## TiWO₅ (Amm2), -3% biaxial strain in the (100) plane
PBE results
remark: doubtful
total energy per atom referenced to zero strain: 39.86 meV per atom

## ScZnAlO₄ (R3m), +2% biaxial strain in the (0001) plane
r²SCAN results
total energy per atom referenced to zero strain: 7.977 meV per atom
average in-plane stress (tensile positive): 5.791 GPa

## Co2P (Pnma), -0.75% uniaxial strain along [001]
SevenNet-0 (machine-learned potential) results
total energy per atom referenced to zero strain: 0.343 meV per atom
uniaxial stress σ (positive in tension): -1.330 GPa

## GeSi5N8 (Pm), +1% biaxial strain in the (001) plane
PBEsol results
remark: doubtful
total energy per atom referenced to zero strain: 2.870 meV per atom

## Li₄CaN₂ (I4₁/amd), -2.4% biaxial strain in the (001) plane
SevenNet-l3i5 (machine-learned potential) results
total energy per atom referenced to zero strain: 6.638 meV per atom
average in-plane stress (tensile positive): -3.578 GPa

## KLaTi₂O₆ (Amm2), +2% biaxial strain in the (001) plane
PBEsol+U results
total energy per atom referenced to zero strain: 10.45 meV per atom
average in-plane stress (tensile positive): 7.028 GPa

## hcp Cu (P63/mmc), +1.2% biaxial strain in the (11-20) plane
PBEsol results
remark: doubtful
total energy per atom referenced to zero strain: 2.538 meV per atom

## Sr2HfZrO6 (P4/mbm), -2.4% biaxial strain in the (001) plane
PBE results
total energy per atom referenced to zero strain: 15.50 meV per atom
average in-plane stress (tensile positive): -7.354 GPa

## K₂TaNbO₆ (P4mm), -2% biaxial strain in the (001) plane
vdW-DF-C09 results
total energy per atom referenced to zero strain: 14.50 meV per atom
average in-plane stress (tensile positive): -8.978 GPa

## TaNbW2S8 (Pmm2), +3% biaxial strain in the (010) plane
PBE+D3(BJ) results
total energy per atom referenced to zero strain: 25.77 meV per atom
average in-plane stress (tensile positive): 7.405 GPa

## GeSb₂SeTe₃, isolated sheet, +2.4% uniaxial strain in its plane, at right angles to a shortest lattice vector
MACE-MPA-0 (machine-learned potential) results
total energy per atom referenced to zero strain: 2.064 meV per atom
2D uniaxial stress σ (positive in tension): 1.238 N/m

## Mg₃SSeTe (P3m1), +0.5% uniaxial strain along [11-20]
CHGNet 0.3.0 (machine-learned potential) results
total energy per atom referenced to zero strain: 0.044 meV per atom
uniaxial stress σ (positive in tension): 0.104 GPa

## InGaO₃ (R32), +1.5% shear strain between [0001] and [1-100]
MACE-MPA-0+D3(BJ) (machine-learned potential) results
total energy per atom referenced to zero strain: 0.555 meV per atom
shear stress σ_s: 1.040 GPa

## β-Sn₃N₄, +1% uniaxial strain along [0001]
PBEsol results
total energy per atom referenced to zero strain: 1.053 meV per atom
uniaxial stress σ (positive in tension): 2.127 GPa

## YScTa₂O₈ (P2), +1.6% uniaxial strain along [010]
MACE-MPA-0 (machine-learned potential) results
total energy per atom referenced to zero strain: 1.201 meV per atom
uniaxial stress σ (positive in tension): 1.936 GPa

## SrAl₄ (I4/mmm), -1.5% biaxial strain in the (110) plane
PET-MAD-S 1.6 (machine-learned potential) results
total energy per atom referenced to zero strain: 3.821 meV per atom
average in-plane stress (tensile positive): -1.838 GPa

## Ga₂O₃ (R3̄), +2.4% uniaxial strain along [0001]
GFN1-xTB (tight binding) results
total energy per atom referenced to zero strain: 2.777 meV per atom
uniaxial stress σ (positive in tension): 3.441 GPa

## Ag₂Cu₂Al (R3m), +0.8% biaxial strain in the (0001) plane
EAM (force field) results
total energy per atom referenced to zero strain: 1.067 meV per atom
average in-plane stress (tensile positive): 1.391 GPa

## Co₂NiSi₆ (P3̄m1), +3.6% shear strain between [1-100] and [11-20]
GFN1-xTB (tight binding) results
total energy per atom referenced to zero strain: 2.409 meV per atom
shear stress σ_s: 1.512 GPa

## Ga₄TeSeS₂ (Fmm2), -1.5% uniaxial strain along [001]
PET-OMAD-S (machine-learned potential) results
total energy per atom referenced to zero strain: 0.318 meV per atom
uniaxial stress σ (positive in tension): -0.389 GPa

## Sn₃Ge (P4̄m2), -0.8% biaxial strain in the (001) plane
GFN1-xTB (tight binding) results
total energy per atom referenced to zero strain: 0.743 meV per atom
average in-plane stress (tensile positive): -0.506 GPa

## InGaPAs (P3m1), +2.4% biaxial strain in the (0001) plane
LDA results
total energy per atom referenced to zero strain: 12.12 meV per atom
average in-plane stress (tensile positive): 3.323 GPa

## ZrHfGe₂Si₂ (C2), -2.25% uniaxial strain along [001]
PET-MAD-S 1.6 (machine-learned potential) results
total energy per atom referenced to zero strain: 6.174 meV per atom
uniaxial stress σ (positive in tension): -5.245 GPa

## MgHgIn4S8 (F-43m), +4.5% biaxial strain in the (110) plane, other dimensions held
MACE-MPA-0 (machine-learned potential) results
total energy per atom referenced to zero strain: 37.59 meV per atom
average in-plane stress (tensile positive): 5.074 GPa

## K₃CO₃F (R3̄c), -1% biaxial strain in the (10-10) plane
MACE-MPA-0 (machine-learned potential) results
total energy per atom referenced to zero strain: 0.475 meV per atom
average in-plane stress (tensile positive): -0.458 GPa

## wurtzite ZnTe, +0.5% biaxial strain in the (0001) plane
MACE-MPA-0+D3(BJ) (machine-learned potential) results
total energy per atom referenced to zero strain: 0.462 meV per atom
average in-plane stress (tensile positive): 0.510 GPa

## GaAlBi2 (P-4m2), -2% uniaxial strain along [001]
PET-OMat-S+D3(BJ) (machine-learned potential) results
total energy per atom referenced to zero strain: 1.441 meV per atom
uniaxial stress σ (positive in tension): -0.729 GPa

## HfTi₃O₈ (P2/m), -2.4% biaxial strain in the (001) plane
GFN1-xTB (tight binding) results
total energy per atom referenced to zero strain: 8.224 meV per atom
average in-plane stress (tensile positive): -5.612 GPa

## NiHI (P6₃/mmc), -0.75% uniaxial strain along [0001]
PBE results
total energy per atom referenced to zero strain: 0.425 meV per atom
uniaxial stress σ (positive in tension): -0.935 GPa

## Ba₂PbGeF₁₂ (C2/m), -4.5% uniaxial strain along [010], other dimensions held
PET-MAD-S 1.6 (machine-learned potential) results
total energy per atom referenced to zero strain: 10.20 meV per atom
uniaxial stress σ (positive in tension): -5.373 GPa

## half-Heusler NbFeSb, +1.5% uniaxial strain along [001]
PBEsol results
total energy per atom referenced to zero strain: 3.369 meV per atom
uniaxial stress σ (positive in tension): 4.178 GPa

## CdSnO₃ (C2/m), -1% biaxial strain in the (010) plane
SevenNet-l3i5 (machine-learned potential) results
total energy per atom referenced to zero strain: 1.665 meV per atom
average in-plane stress (tensile positive): -1.847 GPa